Q: What does HSE06 give for the (001) facet of tetragonal PtCu<sub>6</sub> (I4/mmm) (thickness t = 11.4 Å)?
A: The workfunction is 4.22 eV.

Task: estimate the HSE06 result for a (100) film of CaCo4As2 (about 14 Å thick (on the ordered crystal's own axes)) (remark: doubtful).
Answer: workfunction 4.83 eV

Q: What does MACE-MPA-0 (machine-learned potential) give for orthorhombic FeCo<sub>4</sub>Pt<sub>6</sub>Cu (Pmm2)?
A: The ΔH<sub>f</sub> is -0.12 eV/atom.

Task: estimate the PBEsol result for a neutral O interstitial in CaMnRhP2 (I-4m2) (25-atom cell).
Answer: DOS near E<sub>F</sub> (about ±0.4 eV) 0.482 states/eV per atom